First-principles data

1. monoclinic YWAs3 (space group P21/m), -1.5% equibiaxial strain in (001), other strain components zero: DFT (r2SCAN) strain energy 4.489 meV/atom, mean in-plane stress (negative in compression) -1.552 GPa
2. monoclinic Zr4AsSe5 (space group C2/m), +2.4% equibiaxial strain in (001), other strain components zero: MACE-MPA-0 (machine-learned potential) strain energy 11.54 meV/atom, mean in-plane stress (negative in compression) 3.025 GPa
3. ScPd6Si2 (space group P-62m): r2SCAN+rVV10 formation enthalpy -0.6 eV atom⁻¹
4. trigonal Hf4VS8Te2 (space group P3m1): hybrid DFT (HSE06) density of states N(E) averaged over approximately E_F ± 0.4 eV 0.130 states/eV per atom, spin polarization near the Fermi level 25.36 %, largest atomic spin magnetic moment 1.789 μB
5. tetragonal CuCdHgGaS4 (space group I-4): PET-OMAD-S (machine-learned potential) formation enthalpy -0.5 eV atom⁻¹
6. monoclinic Hf2VWC4 (space group C2/m): LAK density of states N(E) averaged over approximately E_F ± 0.2 eV 0.349 states/eV per atom
7. cubic Pt7Pd (space group Fm-3m), 3 GPa: OFR2 density of states N(E) averaged over approximately E_F ± 0.2 eV 1.819 states/eV per atom
8. Ba2NiPdO6 (space group R3): hybrid DFT (HSE06) volume 15 A^3/atom
9. Hf3PdCoPtAl3 (space group P-6): BEEF-vdW volume 17 A^3/atom
10. tetragonal AgAl3Bi2Se2 (space group P-4m2), 3 GPa: PET-OMat-S (machine-learned potential) volume 28 A^3/atom
11. triclinic C12H10Cl2HgN2O4 (space group P-1), biaxially strained by -4.5% in the (001) plane: DFT-LDA (remark: doubtful) directionally averaged hole effective mass (harmonic mean) 2.905 m0
12. B2 VRu (space group Pm-3m): DFT (r2SCAN) density of states N(E) averaged over approximately E_F ± 0.2 eV 1.559 states/eV per atom, Fermi-surface average of v_F 3.192 10⁵ m/s